Simulation summary

1. tetragonal hafnium chromium nitride Hf₂CrN₃ [I4/mmm]: DFT (PBE) crystallographic density D_x 11.32 g/cm3, mean nearest-neighbour distance 2.133 angstrom, lattice parameter a 3.158 angstrom, unit cell dimension c 13.27 angstrom, mean distance d_avg of the 6 nearest atoms from the Cr site 2.218 angstrom
2. Ti4IrPd3 [P4/mmm]: DFT (PBEsol) ΔE_f -0.59 eV per atom
3. hexagonal hafnium niobium molybdenum nitride Hf₂NbMoN₄ [P6̄m2], +1% biaxial strain parallel to (0001): PET-OMAD-S (machine-learned potential) volume 10.8 A^3/atom
4. tetragonal ordered CsCl₀.₅Br₀.₅ [P4/mmm], +3% biaxial strain parallel to (001): DFT (PBEsol) volume 37.6 A^3/atom
5. orthorhombic molybdenum rhenium sulfide Mo₃ReS₈ [Pmm2], +3% [100] uniaxial strain: GFN1-xTB (tight binding) (remark: doubtful: it relaxed to a cell whose proportions differ from the given one's by over 8%) DOS within ~0.4 eV of E_F 0.223 states/eV per atom, strain energy E_s 5.573 meV/atom, uniaxial stress (tension positive) 3.255 GPa
6. gamma titanium monoaluminide: DFT (PBEsol) volume 15.8 A^3/atom
7. trigonal ordered ZnS₀.₅Te₀.₅ [P3m1]: PBEsol+D3 volume 22.7 A^3/atom
8. orthorhombic Mn-Ir-Ni-Al compound MnIr₂NiAl₄ [Cmmm]: DFT (PBE) magnetization M 0.13 μB per atom
9. stannite-type CuZn₂GaS₄, +1% [001] uniaxial strain: PBE+rVV10L electron band mass 0.16 m_0
10. rock-salt LiBr [Fm-3m], at 1 GPa: TPSS electron band mass 0.34 m_0
11. rhombohedral Ga₂Se₂Te [R3m]: LAK DOS within ~0.2 eV of E_F 0.253 states/eV per atom
12. ordered ZrS₁.₂₅Se₀.₇₅, 2D sheet: DFT-LDA electron affinity 5.52 eV